First-principles data

HfO2/SiO2 on Si(001), Si atom (bonded to 1 O at 1.66 Å, 1 S at 2.13 Å and 2 Si at 2.29 to 2.31 Å; bonded to the added S; 0.8 Å into the Si from the Si/SiO2 interface at the channel's upper face) at a Si dangling bond (backed by two Si and one O) with added SH (charge 0; at the Si/SiO2 interface at the channel's upper face) in a stack
functional: HSE06
remark: one small model of the interface
silicon partial atomic charge (IAO scheme, ground state): 0.73 e

single V atom on freestanding 1H-WSe<sub>2</sub> monolayer with two adjacent Se vacancies in the top Se layer
functional: rev-vdW-DF2 on r2SCAN+rVV10 geometries
remark: not checked against measurements
activation energy for passing through the sheet from above, starting from the landing site: 2.64 eV
through-layer migration barrier for an atom landing on the lower face, relative to its landing site: 0.20 eV

reaction Al(CH<sub>3</sub>)ClF* → AlClF* + CH<sub>3</sub>* on Al-terminated D0₂₃-ZrAl<sub>3</sub>(110)
functional: RPBE//rev-vdW-DF2
remark: this method puts whole depositions too far uphill
reaction energy with each species adsorbed separately: 0.30 eV

α-Al2O3 (space group R-3c), Ga on Al's site next to interstitial H, net spin 0 μB at charge +1 and 1 μB at charge 0, in a metastable form at charge 0
functional: HSE06
remark: one charge is never the lowest (negative U); such values missed their lab check
E<sub>rel</sub> (q = +1, from the q = 0 geometry): 1.91 eV
mean number of phonons emitted (Huang–Rhys factor) on relaxing in charge state +1 from the charge 0 geometry: 31
ħΩ (charge +1, +1/0 configuration coordinate): 55 meV
ħΩ (charge 0, +1/0 configuration coordinate): 50 meV
PL band width W(0 K) for hole capture by the 0 state: 0.75 eV

adsorbate-free Co (0001) facet, Cl atom (bonded to W, and to 2 Co of the surface; one of 3 alike) of intact adsorbed WCl5, surface concentration Γ = 1.19 nm⁻²
functional: r2SCAN ΔSCF on r2SCAN+rVV10 geometries
remark: not checked against measurements
Cl 2p3/2 binding energy shift relative to Cl bonded to H in gas-phase HCl (work function of the adsorbate-free surface added): -3.33 eV
Cl 2p3/2 BE shift, initial-state part (adsorbate-free surface WF added, reference: Cl bonded to H in gas-phase HCl): 1.04 eV
Cl 2p3/2 BE shift due to final-state effects, referenced to Cl bound to H in HCl vapor (WF of the adsorbate-free surface added to the BE): -4.37 eV

Ge–Si bond scission in GeH(SiH<sub>3</sub>)(OH)-SiH<sub>3</sub>, a molecular model of SiGe, via acidic hydrolysis with H<sub>3</sub>O⁺ in water, 3 additional explicit water molecules, 1 M etchant, direct pathway without adduct formation
functional: PBE0-D3(BJ)/SMD//B3LYP-D4
remark: this method missed its lab check; a structure keeps a stray imaginary mode; probably too high, as the hydronium must stay beside the bond; ωB97M-V's barriers for Ge and SiGe are far above those from measured etch rates
ΔG‡ at 25 °C (maximum rise in G from the reactants or any prior minimum): 179.6 kJ/mol
log10(k<sub>Eyring</sub>/s⁻¹) per bond at 25 °C with 1 mol/L etchant: -18.7

Sb diffusion along the Σ11 (113)[1-10] symmetric tilt grain boundary in fcc Ir
functional: r²SCAN
remark: this method missed its lab check
migration energy of the Sb–vacancy pair on Ir sites along [1-10]: 1.92 eV
migration energy of the Sb–vacancy pair on Ir sites along [33-2]: 3.08 eV

zinc telluride (ZnTe) (space group No. 216), N<sub>Te</sub>, most stable geometry for each charge state
functional: HSE06
remark: not checked against measurements
ΔE<sub>f</sub> (q = -1, E<sub>F</sub> = E<sub>VBM</sub>) at a hydrostatic volume change ΔV/V<sub>0</sub> = -1.5%: -228 meV
ΔE<sub>f</sub> (q = -1, E<sub>F</sub> = E<sub>VBM</sub>) at a hydrostatic volume change ΔV/V<sub>0</sub> = +1.5%: 217 meV
formation energy at -2% (001) biaxial strain relative to the unstrained crystal, charge state -1, Fermi level at the valence band maximum: -348 meV
formation energy at +2% (001) biaxial strain relative to the unstrained crystal, charge state -1, Fermi level at the valence band maximum: 165 meV
ΔE<sub>f</sub> (q = -1, E<sub>F</sub> = E<sub>VBM</sub>) at -1% strain under uniaxial stress along [110]: -117 meV
ΔE<sub>f</sub> (q = -1, E<sub>F</sub> = E<sub>VBM</sub>) at +1% strain under uniaxial stress along [110]: 41 meV